Computed values

Ca2BN in C2/m was studied in HSE06 hybrid DFT, where its calculated E_gap equals 0.00 eV.
Within HSE06 hybrid DFT, K₃SbSe₄ in R3c is found to have a calculated E_gap of 2.39 eV.